Simulation summary

| Compound | Symmetry | System | Theory | Remark | Energy of formation [eV] |
|---|---|---|---|---|---|
| La2ScFeO6 | P-1 | neutral lithium interstitial (Li_{i}), vs. pure elements, 30 atoms/cell | r2SCAN+rVV10 | not the ground state; doubtful: it includes the strain energy of another functional's geometry | 1.7 |
| Y2CS | R-3m | neutral carbon antisite on the sulfur site (C_{S}), vs. pure elements, 28 atoms/cell | r2SCAN+D3(BJ)-ATM+SOC | - | 6.8 |
| NbWIrO9 | P3 | neutral oxygen vacancy (V_{O}) (next to 1 Nb and 1 W), vs. pure elements, 36 atoms/cell | r2SCAN+rVV10 | doubtful: it includes the strain energy of another functional's geometry | 0.5 |
| Sn7Ge9 | P3m1 | neutral tin vacancy (V_{Sn}) (site 2 of 7), in the germanium-rich limit, using a cell of 48 atoms | vdW-DF-C09 | doubtful: it includes the strain energy of another functional's geometry | 1.9 |
| Sc4ZrCu | P4/mmm | neutral nitrogen interstitial (N_{i}), vs. pure elements, 24 atoms/cell | DFT (r2SCAN) | - | -4.2 |
| Pb4F7I | Cmcm | neutral fluorine vacancy (V_{F}) (11-fold site), vs. pure elements, 24 atoms/cell | hybrid DFT (HSE06) | doubtful: it includes the strain energy of another functional's geometry | 5.0 |
| Ge11Si | P31m | neutral Li interstitial, 72-atom cell, Ge-rich | optB88-vdW | doubtful: it includes the strain energy of another functional's geometry | 0.2 |
| Ge3Si5 | P-4m2 | neutral hydrogen interstitial (H_{i}), in the germanium-rich limit, using a cell of 32 atoms | rev-vdW-DF2 | doubtful: it includes the strain energy of another functional's geometry | 1.5 |
| Ta8Nb5 | P-1 | neutral tantalum antisite on the niobium site (Ta_{Nb}) (site 3 of 3), in the tantalum-rich limit, using a cell of 26 atoms | r2SCAN+D3(BJ) | doubtful: it includes the strain energy of another functional's geometry | 0.0 |
| In5AlN4As2 | P3m1 | neutral arsenic vacancy (V_{As}) (next to 4 In), vs. pure elements, 36 atoms/cell | DFT (PBEsol) | - | -1.1 |
| Zr2Ti3NbN6 | Pmm2 | neutral zirconium vacancy (V_{Zr}) (site 2 of 2), vs. pure elements, 48 atoms/cell | mBEEF | doubtful: it includes the strain energy of another functional's geometry | 2.8 |
| Zr4GeP2 | P2_1/m | neutral zirconium vacancy (V_{Zr}) (next to 2 Ge and 2 P), vs. pure elements, 28 atoms/cell | optB88-vdW | doubtful: it includes the strain energy of another functional's geometry | 2.8 |